Relaxed structures from a DFT study of Te on Si's site at the perfect 60° dislocation in Si (Fd-3m)

They can include metastable forms and reference structures, such as a clean host or a free molecule. Learned potentials proposed many of the starting structures, and made any amorphous part.

The defect in the dipole's cell (Si575Te), relaxed in r2SCAN:
576
Lattice="18.2425 -18.9558 -1.0481 21.6862 18.9558 0.6063 0 0 15.3992" pbc="T T T"
Si 23.819 -0.401 -0.203
Si 25.957 0.45 -0.212
Si 17.617 -2.761 -0.067
Si 19.833 -16.197 0.014
Si 22.115 -15.4 0.025
Si 20.041 -6.724 0.048
Si 22.251 -5.928 0.046
Si 15.469 -3.598 0.004
Si 22.089 -3.563 -0.047
Si 24.297 -2.741 -0.029
Si 15.49 -15.432 0.07
Si 15.639 -13.081 0.137
Si 22.276 -13.032 0.072
Si 17.844 -12.25 0.09
Si 24.549 -12.271 0.112
Si 17.887 -9.892 0.107
Si 24.592 -9.877 0.108
Si 20.097 -9.087 0.081
Si 13.496 -6.834 0.145
Si 26.841 -6.654 0.122
Si 15.637 -5.95 0.085
Si 29.129 -3.315 0.133
Si 11.294 -3.182 0.139
Si 13.539 -9.151 0.175
Si 26.849 -9.08 0.168
Si 29.097 -5.767 0.199
Si 11.339 -9.88 0.344
Si 10.89 -0.933 0.329
Si 31.581 -2.634 0.368
Si 9.126 -6.144 0.482
Si 38.816 -0.419 0.524
Si 32.249 -0.319 0.457
Si 34.523 0.402 0.526
Si 6.912 -6.785 0.605
Si 9.141 -3.858 0.587
Si 34.957 2.737 0.735
Si 4.994 -2.747 0.758
Si 30.798 3.845 0.897
Si 33.026 6.771 0.882
Si 5.436 -0.412 0.971
Si 7.71 0.309 1.039
Si 1.16 0.418 0.98
Si 30.81 6.13 1.003
Si 29.053 0.909 1.136
Si 8.401 2.617 1.134
Si 28.596 9.865 1.141
Si 28.643 3.158 1.33
Si 10.84 3.286 1.342
Si 10.841 5.738 1.299
Si 26.438 6.816 1.333
Si 13.097 9.039 1.333
Si 26.397 9.135 1.307
Si 17.675 5.912 1.433
Si 24.294 5.94 1.388
Si 13.096 6.619 1.369
Si 19.886 6.709 1.429
Si 19.837 9.072 1.404
Si 15.349 9.854 1.385
Si 22.046 9.883 1.375
Si 15.404 12.247 1.392
Si 22.097 12.24 1.399
Si 17.678 13.019 1.426
Si 24.304 13.068 1.352
Si 24.463 15.419 1.423
Si 15.618 2.724 1.492
Si 22.306 2.749 1.531
Si 17.825 3.547 1.509
Si 24.455 3.587 1.461
Si 17.895 15.385 1.508
Si 20.162 16.193 1.5
Si 13.969 -0.458 1.67
Si 20.534 -0.412 1.715
Si 27.183 -0.29 1.732
Si 16.107 0.388 1.656
Si 22.712 0.405 1.718
Si 18.764 -15.397 1.949
Si 18.745 -3.569 1.872
Si 25.541 -3.499 1.92
Si 14.365 -2.809 1.921
Si 20.927 -2.76 1.856
Si 16.529 -16.235 1.974
Si 18.931 -13.038 2.004
Si 21.169 -12.237 1.998
Si 21.218 -9.87 2.005
Si 16.792 -9.099 2.037
Si 23.456 -9.081 2.021
Si 16.732 -6.746 2.01
Si 23.415 -6.701 1.981
Si 18.915 -5.929 1.964
Si 25.65 -5.884 2.019
Si 12.357 -3.91 2.043
Si 27.785 -2.605 1.976
Si 14.576 -12.264 2.07
Si 14.609 -9.927 2.096
Si 27.975 -9.924 2.113
Si 12.432 -6.192 2.122
Si 30.233 -6.622 2.15
Si 10.235 -9.164 2.307
Si 32.523 -5.88 2.256
Si 32.657 -3.495 2.308
Si 31.172 0.708 2.271
Si 10.227 -6.864 2.367
Si 35.008 -2.759 2.365
Si 35.515 -0.428 2.448
Si 8.126 -2.952 2.548
Si 37.782 0.384 2.463
Si 5.865 -5.964 2.554
Si 5.941 -3.638 2.65
Si 33.958 3.612 2.676
Si 10.845 -0.9 2.774
Si 31.753 2.935 2.763
Si 34.056 5.943 2.778
Si 2.199 -0.396 2.905
Si 4.484 0.406 2.941
Si 8.568 -0.671 2.959
Si 4.958 2.743 2.997
Si 29.716 6.827 2.977
Si 29.696 9.13 3.038
Si 7.302 3.464 3.062
Si 7.421 5.856 3.094
Si 27.551 6.045 3.238
Si 9.709 6.597 3.199
Si 11.963 9.897 3.228
Si 25.31 9.934 3.227
Si 12.148 2.623 3.322
Si 14.288 5.87 3.313
Si 16.521 6.689 3.348
Si 23.185 6.738 3.307
Si 16.486 9.068 3.318
Si 23.135 9.089 3.291
Si 18.725 9.857 3.332
Si 18.78 12.225 3.348
Si 25.346 12.26 3.262
Si 21.02 13.03 3.339
Si 25.554 2.803 3.4
Si 14.395 3.489 3.385
Si 21.168 3.559 3.435
Si 27.647 3.718 3.363
Si 21.005 5.918 3.358
Si 21.216 15.388 3.411
Si 23.452 16.221 3.384
Si 12.687 0.304 3.5
Si 18.986 2.75 3.453
Si 17.213 -0.424 3.621
Si 19.374 0.403 3.608
Si 23.921 -0.388 3.665
Si 26.088 0.494 3.662
Si 15.473 -3.604 3.844
Si 22.097 -3.554 3.798
Si 17.615 -2.768 3.781
Si 24.313 -2.739 3.813
Si 19.826 -16.196 3.864
Si 15.471 -15.431 3.906
Si 22.108 -15.394 3.873
Si 22.273 -13.029 3.921
Si 17.841 -12.252 3.937
Si 20.098 -9.086 3.928
Si 20.044 -6.721 3.892
Si 15.634 -5.958 3.939
Si 22.256 -5.921 3.89
Si 11.219 -3 3.855
Si 15.631 -13.078 3.975
Si 24.545 -12.267 3.959
Si 17.886 -9.892 3.954
Si 24.591 -9.874 3.955
Si 26.847 -9.076 4.015
Si 13.507 -6.876 4.049
Si 26.837 -6.651 3.968
Si 29.085 -5.759 4.039
Si 29.077 -3.307 3.969
Si 13.54 -9.186 4.054
Si 11.335 -9.908 4.199
Si 31.51 -2.638 4.209
Si 32.067 -0.304 4.214
Si 9.136 -6.098 4.32
Si 34.411 0.41 4.333
Si 6.923 -6.757 4.447
Si 9.135 -3.799 4.413
Si 38.813 -0.43 4.375
Si 5.027 -2.747 4.625
Si 34.928 2.734 4.567
Si 33.014 6.739 4.739
Si 1.14 0.419 4.823
Si 30.803 3.78 4.772
Si 5.543 -0.422 4.862
Si 30.8 6.08 4.864
Si 7.885 0.289 4.977
Si 8.436 2.626 4.995
Si 28.6 9.89 4.986
Si 26.427 6.854 5.129
Si 26.396 9.166 5.128
Si 10.857 3.297 5.2
Si 10.848 5.747 5.151
Si 24.289 5.961 5.225
Si 13.098 6.636 5.215
Si 13.089 9.062 5.174
Si 15.345 9.861 5.233
Si 22.049 9.879 5.228
Si 15.393 12.254 5.238
Si 24.312 13.063 5.214
Si 15.61 2.721 5.34
Si 28.716 2.978 5.32
Si 24.431 3.614 5.298
Si 17.673 5.908 5.285
Si 19.886 6.706 5.282
Si 19.838 9.071 5.257
Si 22.101 12.239 5.253
Si 17.668 13.017 5.273
Si 17.842 15.383 5.333
Si 24.489 15.417 5.289
Si 20.126 16.185 5.336
Si 22.293 2.757 5.37
Si 17.823 3.54 5.36
Si 13.839 -0.504 5.494
Si 20.534 -0.41 5.54
Si 16.005 0.374 5.492
Si 22.697 0.413 5.527
Si 18.734 -3.575 5.715
Si 20.906 -2.759 5.686
Si 27.234 -0.306 5.661
Si 16.51 -16.233 5.817
Si 18.753 -15.402 5.797
Si 21.165 -12.241 5.848
Si 23.407 -6.706 5.83
Si 18.92 -5.932 5.812
Si 12.288 -3.741 5.808
Si 25.518 -3.508 5.771
Si 14.372 -2.813 5.76
Si 27.76 -2.628 5.835
Si 18.925 -13.042 5.854
Si 14.593 -12.279 5.925
Si 21.213 -9.874 5.855
Si 16.796 -9.098 5.886
Si 23.45 -9.086 5.87
Si 16.739 -6.744 5.86
Si 12.384 -6.066 5.938
Si 25.64 -5.889 5.866
Si 14.625 -9.953 5.956
Si 27.974 -9.917 5.96
Si 30.225 -6.606 5.997
Si 10.239 -9.147 6.147
Si 32.515 -5.867 6.105
Si 10.219 -6.844 6.207
Si 32.634 -3.477 6.154
Si 34.988 -2.754 6.209
Si 31.372 0.65 6.231
Si 35.467 -0.418 6.258
Si 37.756 0.386 6.293
Si 5.883 -5.959 6.41
Si 8.189 -2.952 6.423
Si 29.091 0.875 6.401
Si 5.988 -3.629 6.516
Si 34.002 3.619 6.539
Si 31.814 2.933 6.637
Si 34.072 5.946 6.633
Si 2.178 -0.393 6.732
Si 4.445 0.417 6.748
Si 4.957 2.748 6.837
Si 29.708 6.846 6.816
Si 8.771 -0.727 6.917
Si 7.302 3.479 6.901
Si 7.419 5.866 6.938
Si 29.701 9.147 6.878
Si 9.708 6.604 7.046
Si 27.572 3.887 7.129
Si 27.504 6.17 7.057
Si 23.142 9.088 7.145
Si 11.96 9.91 7.078
Si 25.328 9.909 7.087
Si 25.365 12.246 7.118
Si 12.151 2.592 7.18
Si 25.531 2.837 7.22
Si 14.392 3.48 7.235
Si 14.283 5.865 7.159
Si 21.013 5.917 7.21
Si 16.516 6.687 7.197
Si 23.196 6.737 7.162
Si 16.48 9.068 7.165
Si 18.719 9.857 7.18
Si 18.771 12.225 7.195
Si 21.011 13.027 7.186
Si 21.197 15.387 7.243
Si 23.43 16.224 7.217
Si 18.991 2.749 7.304
Si 21.175 3.557 7.29
Si 17.213 -0.42 7.439
Si 12.751 0.277 7.423
Si 19.387 0.402 7.441
Si 25.913 0.505 7.447
Si 23.797 -0.395 7.491
Si 22.044 -3.564 7.627
Si 17.616 -2.762 7.629
Si 24.234 -2.746 7.623
Si 19.83 -16.198 7.71
Si 22.113 -15.401 7.722
Si 20.036 -6.728 7.744
Si 22.243 -5.928 7.738
Si 15.469 -3.599 7.702
Si 15.486 -15.434 7.771
Si 15.636 -13.083 7.836
Si 22.275 -13.033 7.77
Si 17.841 -12.252 7.789
Si 24.548 -12.272 7.811
Si 17.884 -9.894 7.805
Si 24.589 -9.877 7.805
Si 20.093 -9.09 7.778
Si 13.496 -6.835 7.844
Si 26.832 -6.653 7.813
Si 15.636 -5.951 7.784
Si 29.064 -3.29 7.807
Si 11.298 -3.181 7.841
Si 13.538 -9.153 7.874
Si 26.845 -9.078 7.864
Si 29.078 -5.748 7.896
Si 11.339 -9.884 8.043
Si 10.892 -0.933 8.031
Si 31.533 -2.63 8.091
Si 9.127 -6.143 8.182
Si 38.81 -0.421 8.214
Si 32.234 -0.322 8.156
Si 34.512 0.399 8.228
Si 6.913 -6.785 8.305
Si 9.145 -3.858 8.289
Si 34.952 2.733 8.434
Si 4.994 -2.746 8.457
Si 30.795 3.836 8.597
Si 33.024 6.766 8.581
Si 5.438 -0.411 8.67
Si 7.711 0.309 8.738
Si 1.156 0.417 8.674
Si 30.809 6.123 8.702
Si 29.043 0.896 8.849
Si 8.402 2.618 8.833
Si 28.597 9.865 8.841
Si 28.64 3.148 9.032
Si 10.841 3.287 9.04
Si 10.841 5.739 8.995
Si 26.438 6.816 9.033
Si 13.089 9.051 9.014
Si 26.398 9.135 9.008
Si 17.676 5.911 9.131
Si 24.291 5.947 9.088
Si 13.094 6.626 9.059
Si 19.887 6.709 9.128
Si 19.837 9.072 9.102
Si 15.343 9.863 9.081
Si 22.048 9.879 9.076
Si 22.098 12.238 9.098
Si 15.388 12.259 9.084
Si 17.665 13.024 9.122
Si 24.304 13.067 9.05
Si 24.463 15.418 9.121
Si 15.62 2.724 9.192
Si 22.301 2.754 9.231
Si 17.827 3.546 9.209
Si 24.446 3.599 9.158
Si 17.856 15.393 9.17
Si 20.138 16.194 9.177
Si 27.504 -2.513 9.424
Si 13.972 -0.459 9.371
Si 20.526 -0.411 9.413
Si 27.099 -0.212 9.381
Si 16.11 0.387 9.357
Si 22.7 0.411 9.414
Si 18.766 -15.398 9.647
Si 18.74 -3.569 9.572
Si 25.401 -3.521 9.566
Si 14.371 -2.809 9.623
Si 20.919 -2.759 9.55
Si 16.534 -16.235 9.672
Si 18.931 -13.038 9.702
Si 21.168 -12.241 9.696
Si 21.212 -9.874 9.703
Si 16.792 -9.099 9.736
Si 23.447 -9.089 9.718
Si 16.732 -6.746 9.71
Si 23.398 -6.711 9.677
Si 18.914 -5.929 9.663
Si 25.628 -5.896 9.704
Si 12.361 -3.91 9.745
Si 14.576 -12.264 9.769
Si 14.609 -9.927 9.795
Si 27.968 -9.931 9.806
Si 30.238 -6.647 9.822
Si 12.433 -6.192 9.822
Si 10.236 -9.165 10.006
Si 32.523 -5.878 9.965
Si 32.707 -3.493 9.987
Si 31.174 0.695 9.984
Si 10.228 -6.865 10.067
Si 35.031 -2.757 10.06
Si 35.527 -0.423 10.145
Si 8.126 -2.952 10.248
Si 37.789 0.383 10.158
Si 5.865 -5.964 10.253
Si 5.94 -3.637 10.35
Si 33.959 3.61 10.378
Si 10.846 -0.9 10.475
Si 31.751 2.928 10.465
Si 34.055 5.941 10.477
Si 2.195 -0.397 10.601
Si 4.481 0.405 10.638
Si 8.569 -0.67 10.659
Si 4.955 2.741 10.695
Si 29.716 6.825 10.676
Si 29.697 9.128 10.737
Si 7.3 3.462 10.759
Si 7.417 5.852 10.792
Si 27.55 6.044 10.938
Si 9.707 6.592 10.896
Si 11.963 9.88 10.923
Si 25.309 9.935 10.926
Si 12.148 2.623 11.021
Si 14.286 5.873 11.006
Si 16.52 6.689 11.044
Si 23.187 6.733 11.014
Si 16.484 9.069 11.011
Si 23.135 9.086 10.995
Si 18.723 9.858 11.028
Si 18.777 12.226 11.039
Si 25.345 12.261 10.961
Si 21.017 13.03 11.034
Si 25.545 2.814 11.099
Si 14.395 3.491 11.082
Si 21.17 3.56 11.139
Si 27.644 3.717 11.062
Si 21.005 5.919 11.06
Si 21.201 15.39 11.093
Si 23.441 16.221 11.074
Si 12.688 0.304 11.2
Si 18.988 2.749 11.155
Si 17.215 -0.424 11.324
Si 19.377 0.402 11.313
Si 23.904 -0.385 11.362
Si 26.061 0.507 11.355
Si 15.48 -3.603 11.549
Si 22.08 -3.555 11.501
Si 17.625 -2.767 11.489
Si 24.286 -2.736 11.508
Si 19.826 -16.199 11.562
Si 15.5 -15.406 11.605
Si 22.104 -15.4 11.572
Si 22.266 -13.038 11.62
Si 17.851 -12.241 11.637
Si 20.101 -9.082 11.628
Si 20.042 -6.719 11.593
Si 15.636 -5.958 11.64
Si 22.253 -5.921 11.591
Te 29.118 -3.319 11.563
Si 11.219 -3.001 11.555
Si 15.646 -13.06 11.675
Si 24.535 -12.284 11.659
Si 17.891 -9.885 11.654
Si 24.571 -9.899 11.653
Si 26.825 -9.117 11.712
Si 13.509 -6.875 11.749
Si 26.778 -6.708 11.669
Si 13.542 -9.185 11.754
Si 29.061 -6.046 11.774
Si 11.336 -9.907 11.898
Si 32.181 -0.227 11.929
Si 9.136 -6.098 12.019
Si 31.922 -2.544 11.993
Si 34.484 0.468 12.041
Si 6.922 -6.758 12.146
Si 9.135 -3.799 12.112
Si 38.817 -0.431 12.072
Si 5.018 -2.747 12.322
Si 34.97 2.775 12.271
Si 33.016 6.74 12.439
Si 1.14 0.419 12.52
Si 30.804 3.781 12.472
Si 5.538 -0.422 12.56
Si 30.801 6.081 12.563
Si 7.881 0.288 12.676
Si 8.434 2.625 12.694
Si 28.6 9.89 12.685
Si 26.426 6.855 12.828
Si 26.394 9.166 12.827
Si 10.856 3.296 12.899
Si 10.847 5.745 12.85
Si 24.293 5.949 12.934
Si 13.099 6.63 12.912
Si 13.096 9.052 12.871
Si 15.35 9.853 12.931
Si 22.048 9.881 12.928
Si 15.405 12.244 12.934
Si 24.309 13.065 12.912
Si 15.609 2.724 13.04
Si 28.717 2.98 13.017
Si 24.441 3.597 13.016
Si 17.672 5.908 12.984
Si 19.885 6.707 12.982
Si 19.837 9.072 12.955
Si 22.099 12.241 12.951
Si 17.677 13.013 12.971
Si 17.865 15.375 13.028
Si 24.478 15.419 12.985
Si 20.136 16.184 13.03
Si 22.296 2.756 13.075
Si 17.823 3.54 13.061
Si 13.84 -0.504 13.194
Si 20.54 -0.412 13.247
Si 16.005 0.376 13.193
Si 22.702 0.412 13.236
Si 27.241 -0.291 13.339
Si 18.748 -3.572 13.427
Si 20.926 -2.76 13.408
Si 16.52 -16.23 13.517
Si 18.76 -15.401 13.499
Si 21.166 -12.243 13.549
Si 23.4 -6.712 13.532
Si 18.924 -5.93 13.515
Si 12.288 -3.741 13.508
Si 25.49 -3.529 13.464
Si 14.373 -2.812 13.461
Si 18.927 -13.041 13.554
Si 14.598 -12.274 13.626
Si 21.211 -9.875 13.556
Si 16.799 -9.095 13.587
Si 23.449 -9.092 13.572
Si 16.741 -6.742 13.561
Si 12.384 -6.066 13.638
Si 25.635 -5.907 13.579
Si 14.628 -9.949 13.657
Si 27.974 -9.924 13.662
Si 30.257 -6.662 13.737
Si 27.688 -2.605 13.654
Si 10.239 -9.147 13.846
Si 32.547 -5.88 13.807
Si 10.219 -6.844 13.906
Si 32.791 -3.5 13.922
Si 35.083 -2.766 13.94
Si 31.395 0.662 13.936
Si 35.496 -0.414 13.963
Si 37.773 0.387 13.997
Si 5.882 -5.959 14.108
Si 8.185 -2.951 14.12
Si 29.107 0.875 14.084
Si 5.982 -3.629 14.214
Si 34.011 3.629 14.241
Si 31.821 2.945 14.339
Si 34.076 5.953 14.334
Si 2.176 -0.392 14.432
Si 4.443 0.417 14.449
Si 4.955 2.748 14.537
Si 29.708 6.847 14.515
Si 8.768 -0.727 14.616
Si 7.301 3.477 14.601
Si 7.418 5.862 14.639
Si 29.7 9.147 14.577
Si 9.708 6.599 14.748
Si 27.574 3.889 14.827
Si 27.503 6.172 14.755
Si 23.141 9.088 14.845
Si 11.976 9.873 14.789
Si 25.326 9.91 14.786
Si 25.362 12.247 14.816
Si 12.149 2.592 14.879
Si 25.556 2.801 14.938
Si 14.389 3.481 14.935
Si 14.282 5.865 14.861
Si 21.013 5.916 14.91
Si 16.516 6.684 14.896
Si 23.197 6.735 14.864
Si 16.483 9.063 14.866
Si 18.72 9.856 14.88
Si 18.776 12.223 14.896
Si 21.013 13.029 14.886
Si 21.195 15.388 14.947
Si 23.428 16.226 14.919
Si 18.992 2.749 15.005
Si 21.176 3.556 14.992
Si 17.214 -0.419 15.14
Si 12.748 0.278 15.122
Si 19.39 0.401 15.144
